DFT results

| compound | symmetry | case | method | remark | result |
|---|---|---|---|---|---|
| ZrSi2 | Cmcm | He trapped at a vacancy of Si, the lowest of the inequivalent Si sites, He next to 4 Zr and 6 Si | r²SCAN | not checked against measurements | binding energy Eb between the vacancy and the He interstitial (zero-point vibrations omitted, positive if binding is favourable) 1.80 eV; Eb of interstitial He to the vacancy (with ZPE, Eb > 0 for attraction) 1.85 eV |
| Ta2N | No. 162 | V_Ta–He complex, nearest neighbors of He: 3 N | r²SCAN+rVV10 on rescaled r²SCAN geometries | not checked against measurements | binding energy Eb between the vacancy and the He interstitial (zero-point vibrations omitted, positive if binding is favourable) 3.74 eV; Eb(He–vacancy) for interstitial He (positive = bound, incl. r²SCAN ZPE) 3.75 eV |